Calculated properties

r²SCAN predicts that rhombohedral In3K3O8Ru (space group R-3m) has a Nv at 300 K of 8.6e+20 cm⁻³, an energy separation to the next valence band of the same spin of 1.87 eV and a splitting between the highest spin-up and highest spin-down valence states of 0.65 eV. r2SCAN+rVV10 predicts that K2OsBr6 (space group C2/m) has a maximum spin moment within an atomic sphere of 1.24 Bohr magnetons. r²SCAN predicts that orthorhombic Ag3InZn2 (space group Pmmn) has a small-sphere absorption in water over the 400–700 nm range of 12 μm²/μm³ and a small-sphere absorption in water over the 700–1350 nm range of 3.2 μm²/μm³. r2SCAN+rVV10 gives hexagonal Br2CeO (space group P6_3/mmc) an energy separation ΔE to the next valence band of 0.00 eV. r²SCAN predicts that tetragonal IrNbO6Zn (space group P4_2nm) has an energy separation to the next valence band of the same spin of 0.21 eV. r²SCAN gives orthorhombic Co3IrSi2 (space group Pmc2_1) a magnetic moment per atom of 0.0 μ_B/atom. r2SCAN+U predicts that MnSiO3 (space group P21/c) has a magnetic moment per atom of 0.0 μ_B/atom. r²SCAN predicts that orthorhombic Ge3Ni2Sc2 (space group Cmcm) (remark: metallic, and in good metals electrons carry most of the heat) has a κe (Wiedemann–Franz, 300 K) of 12 W/mK, a Pugh's ratio B/G of 1.63, a longitudinal wave velocity of 5.96 km s⁻¹, a shear wave velocity of 3.46 km s⁻¹, an average acoustic velocity of 3.84 km s⁻¹, a θ_Debye of 457 K and an amorphous limit of the lattice thermal conductivity of 1.1 W/mK.